Calculated properties

We ran DFT-PBEsol on Mg2SeTe [P4/mmm] (remark: doubtful) and found that its harmonic mean of the directional hole effective masses is 0.323 mₑ.
When monoclinic cesium rubidium lead fluoride CsRbPb₂F₆ [Pm] is calculated with DFT-r2SCAN (remark: doubtful), the harmonic mean of the directional hole effective masses is 3.207 mₑ.
We ran DFT-PBEsol on tetragonal Fr₂AsOClF₄ [I4mm] (remark: doubtful) and found that its harmonic mean of the directional hole effective masses is 4.336 mₑ.
We ran rev-vdW-DF2 on hexagonal AsSCl [P6₃mc] and found that its harmonic mean of the directional hole effective masses is 0.990 mₑ, its GH is 16.27 GPa, its Young's modulus (Voigt–Reuss–Hill average) is 41.17 GPa, its single-crystal elastic constant C11 is 83.94 GPa and its single-crystal elastic constant C12 is 30.89 GPa.
When cubic B₄As₃P [P-43m] is calculated with DFT-r2SCAN, the harmonic mean of the directional hole effective masses is 0.237 mₑ, the highest zone-center phonon frequency of the computed cell is 758.5 cm-1 and the mixing enthalpy with respect to F-43m BP and F-43m BAs is 11.50 meV/atom.
When KNa2Au3SbP [R3m] is calculated with rMGGAC, the harmonic mean of the directional hole effective masses is 0.284 mₑ.
We ran r2SCAN+D3(BJ) on monoclinic Sn₅GeAs₆ [Cm] and found that its harmonic mean of the directional hole effective masses is 0.285 mₑ, its highest zone-center phonon frequency of the computed cell is 261.5 cm-1 and its mixing enthalpy with respect to C2/m GeAs and C2/m SnAs is 8.385 meV/atom.
We ran DFT-PBEsol on YAgSSe [P21] and found that its harmonic mean of the directional hole effective masses is 0.487 mₑ, its GH is 30.53 GPa, its Young's modulus (Voigt–Reuss–Hill average) is 79.10 GPa, its Hill-averaged Poisson ratio is 0.295 and its longitudinal sound velocity vl (polycrystalline) is 4.276 km/s.
We ran rSCAN on tetragonal lead strontium sulfide PbSr₃S₄ [P4/mmm] and found that its harmonic mean of the directional hole effective masses is 0.254 mₑ.
We ran DFT-PBEsol on orthorhombic LaBr₂Cl [Cmcm] and found that its harmonic mean of the directional hole effective masses is 0.754 mₑ, its GH is 8.21 GPa, its Young's modulus (Voigt–Reuss–Hill average) is 20.68 GPa, its highest zone-center phonon frequency of the computed cell is 223.1 cm-1, its Hill-averaged Poisson ratio is 0.259 and its longitudinal sound velocity vl (polycrystalline) is 2.355 km/s.
When NbRhGe [F-43m] is calculated with DFT-PBEsol, the harmonic mean of the directional hole effective masses is 0.405 mₑ, the GH is 75.47 GPa, the Young's modulus (Voigt–Reuss–Hill average) is 200.3 GPa, the single-crystal elastic constant C11 is 267.4 GPa and the single-crystal elastic constant C12 is 156.3 GPa.
When monoclinic silver actinium scandium selenide Ag₂AcScSe₄ [P2/m] is calculated with DFT-r2SCAN (remark: doubtful), the harmonic mean of the directional hole effective masses is 0.338 mₑ.
When tetragonal sodium aluminum gallium selenide Na₂AlGaSe₄ [I-42m] is calculated with WC (remark: doubtful), the harmonic mean of the directional hole effective masses is 0.853 mₑ.
When cubic Li₁₂Sb₃As [Pm-3m] is calculated with DFT (LDA), the harmonic mean of the directional hole effective masses is 0.292 mₑ.
We ran DFT (LDA) on rhombohedral barium magnesium telluride BaMgTe₂ [R-3m] and found that its harmonic mean of the directional hole effective masses is 0.268 mₑ, its GH is 20.85 GPa, its Young's modulus (Voigt–Reuss–Hill average) is 53.92 GPa, its single-crystal elastic constant C11 is 65.50 GPa and its single-crystal elastic constant C12 is 30.12 GPa.
When trigonal Al₃Ga₃Sb₅As [P3m1] is calculated with rSCAN, the harmonic mean of the directional hole effective masses is 0.147 mₑ.
When tetragonal InAgGeTe₄ [I-4] is calculated with MS-B86bl, the harmonic mean of the directional hole effective masses is 0.262 mₑ.
We ran optB88-vdW on orthorhombic Hf₄N₄At₃Br [Fmm2] (remark: doubtful) and found that its harmonic mean of the directional hole effective masses is 0.573 mₑ.
We ran OFR2 on tetragonal copper mercury aluminum sulfide CuHg₂AlS₄ [I-42m] and found that its harmonic mean of the directional hole effective masses is 2.675 mₑ.
We ran r2SCAN+SOC on triclinic AlInLi₂S₂Se₂ [P1] and found that its harmonic mean of the directional hole effective masses is 0.705 mₑ.
We ran DFT-r2SCAN on Rb2TiBrCl5 [I4mm] (remark: doubtful) and found that its harmonic mean of the directional hole effective masses is 1.263 mₑ.
We ran DFT-PBEsol on monoclinic barium strontium zinc oxide BaSr₃Zn₄O₈ [Pm] (remark: doubtful) and found that its harmonic mean of the directional hole effective masses is 1.675 mₑ.
We ran optB86b-vdW on trigonal hafnium tin sulfide Hf₂Sn₃S₁₀ [P-3m1] and found that its harmonic mean of the directional hole effective masses is 1.015 mₑ.
When triclinic ZrCs₂Br₃Cl₃ [P1] is calculated with r2SCAN+rVV10 (remark: doubtful), the harmonic mean of the directional hole effective masses is 1.817 mₑ.